Simulation summary

| formula | case | theory | remark | result |
|---|---|---|---|---|
| aminated monoclinic HfO2(001), with 3.8 bridging NH2 and 3.8 bridging OH per nm² | reaction MoOCl4 → MoOCl3* + Cl*, 1.06 nm² cell | ωB97M-V//r2SCAN+rVV10 | r2SCAN+rVV10 missed its lab check on barriers; the saddle may be that of another motion; the slab has a lower form | TS energy relative to separated reactants -1.42 eV |
| clean W(110) surface | reaction HfCl4 → HfCl3* + Cl* at a full inhibitor layer of 1,2-ethanedithiol (bound by ethanedithiol → C2H5S2* + ½ H2; 3.4 per nm²), less one molecule per cell,, supercell area of 1.48 nm² | rev-vdW-DF2//r2SCAN+rVV10 | not checked against measurements; an unconfirmed saddle | TS energy relative to separated reactants -1.98 eV; activation energy from the adsorbed state 0.35 eV; increase in TS energy caused by the inhibitor, relative to the uninhibited surface, each at its best site 0.64 eV |
| clean Ru(0001) surface | reaction Ru(tmm)(CO)3 → C7H5O3Ru* + H* (by C-H scission; Ru(tmm)(CO)3 = tricarbonyl(trimethylenemethane)ruthenium) at a full inhibitor layer of imidazole (bound by imidazole → C3H3N2* + ½ H2; 4.4 per nm²), supercell area of 1.57 nm² | optB88-vdW//r2SCAN+rVV10 | not checked against measurements; the inhibitors move aside, over an unknown barrier; the top may be a constrained point on the way into the layer | TS energy relative to separated reactants 0.42 eV; increase in TS energy caused by the inhibitor, relative to the uninhibited surface, each at its best site 3.14 eV |
| bare TiN(100) surface | reaction Mo(CO)6 → Mo(CO)5* + CO* at a full inhibitor layer of 1-octanethiol (bound by OctSH → C8H17S* + ½ H2; 5.6 per nm²), supercell area of 1.78 nm² | r2SCAN+rVV10 | not checked against measurements; from a constrained structure, not a true saddle; other bonds change too | TS energy relative to separated reactants 8.32 eV; activation energy from the adsorbed state 8.63 eV; increase in TS energy caused by the inhibitor, relative to the uninhibited surface, each at its best site 9.40 eV |
| bare Cu(111) | reaction Si(NCO)4 → Si(NCO)3* + NCO* at a full inhibitor layer of butanethiol (bound by BuSH → C4H9S* + ½ H2; 6.1 per nm²), 1.48 nm² cell | optB88-vdW//r2SCAN+rVV10 | not checked against measurements; from a constrained structure, not a true saddle; includes a rearrangement of the surface; the inhibitors move aside, over an unknown barrier | TS energy relative to separated reactants 5.24 eV; activation energy from the adsorbed state 5.81 eV; increase in TS energy caused by the inhibitor, relative to the uninhibited surface, each at its best site 4.78 eV |